AlIn₃P₃Sb in No. 25, on the lattice of In3AlAs3Sb
functional: r2SCAN+rVV10
calculated band gap: 0.5 eV

HgSc₂Se₂Te₂ in No. 160
functional: PBE+D3(BJ)
remark: doubtful: the gap is so narrow that the bands may be crossed or inverted
calculated band gap: 0.1 eV

hexagonal GaYO₃ in No. 185
functional: HSE03
calculated band gap: 4.5 eV

Sc₂YLaO₆ in No. 164
functional: PBE
calculated band gap: 3.2 eV

AlAuCl₄ in No. 12, at 3 GPa
functional: HSE06@PBE
calculated band gap: 2.8 eV

LiCrOS in P3m1
functional: HSE06
remark: not the ground state
calculated band gap: 2.4 eV

TiSiO₄ (titanium orthosilicate) in No. 12
functional: SCAN
calculated band gap: 3.0 eV

SiC (silicon carbide) in No. 51
functional: RPBE
calculated band gap: 0.0 eV
lab value: SiC (6H, P63mc): band gap 2.9 eV (298 K)